Calculated properties

formula, space group, case, theory, result
La2BiTe, I41/amd, "neutral Bi-on-Te antisite defect (BiTe), 32-atom supercell", r2SCAN+SOC, density of states within about 0.4 eV of the Fermi energy 0.469 states/eV per atom
ScHfIr2, P4/mmm, -, PBEsol, volume per atom 16.7 Å³ per atom